At the r²SCAN shifted to the HSE06 gap level, K3Ho2ScO6 in C2/m shows a refractive index at long wavelengths of 1.82, an electronic permittivity of 3.30, a refractive index at 589 nm of 1.85, a birefringence at long wavelengths of 0.073, a birefringence at 589 nm of 0.079 and a Abbe number of 42. According to r²SCAN shifted to the HSE06 gap, KPb$_2$F$_5$ in #63 has an onset of direct absorption at 1 per μm of 5.24 eV, a theoretical onset above band gap of 0.27 eV, an onset of direct absorption at 10 per μm of 5.49 eV, a direct absorption at 589 nm of 0.00 per μm and an efficiency of an ideal solar cell 0.5 μm thick by direct absorption of 0.0 %. According to DFT-HSE06, Sr4GaTaO8 in Cmmm has a theoretical band gap of 5.17 eV. At the DFT-r2SCAN level, Ag$_2$Ta$_3$TeS$_6$ in #38 shows an interband ε2 (0.5 eV) of 8.3, an interband ε2 (0.75 eV) of 0.54, an interband ε2 (1 eV) of 0.71, an interband ε2 (1.25 eV) of 0.84, an interband ε2 (1.5 eV) of 5.1 and an interband ε2 (2 eV) of 9.3. According to DFT-r2SCAN, TiTa$_3$Ge$_2$C$_2$ in #156 has a bulk modulus of 206 GPa. At the DFT-r2SCAN level, BaPd in Cmcm shows a unscreened plasma energy of free electrons of 1.68 eV, a least unscreened plasma energy over polarisations of 1.42 eV, a lowest plasmon of 5.86 eV, a sunlight absorbed by an opaque piece of 53 %, a daylight through a 10 nm film of 38 % and a width of hyperbolic range of 0.00 eV. At the DFT-HSE06 level, SrMg2F6 in P-31m shows a theoretical band gap of 9.38 eV. According to DFT-r2SCAN, Mg$_8$Ga$_2$Ge in #12 has an interband ε2 (3 eV) of 14 and an interband ε2 (5 eV) of 2.4. At the r²SCAN+rVV10 level, Cs$_2$CdBiH in #11 shows a field gradient Vzz (H) of 0.46 ×10²¹ V/m², a field gradient's asymmetry (H) of 0.06, a quadrupole coupling size (H) of 0.032 MHz and a highest NQR line (H) of 0.024 MHz. At the r²SCAN+U level, Ra$_2$TaMoO$_6$ in #225 shows a mean Bader charge (Ra) of 1.62 e, a mean Bader charge (Ta) of 2.94 e, a mean Bader charge (Mo) of 1.98 e and a mean Bader charge (O) of -1.36 e. According to r²SCAN + SOC, La$_2$NCl$_3$ in #72 has a valence spin splitting of 0.00 meV, a valence spin splitting coefficient α of 0.00 eV Å, a conduction spin splitting of 0.00 meV and a conduction spin splitting coefficient α of 0.00 eV Å. According to DFT-r2SCAN, TiAl$_{14}$ in #136 has a mean Bader charge (Ti) of 0.79 e and a mean Bader charge (Al) of -0.06 e.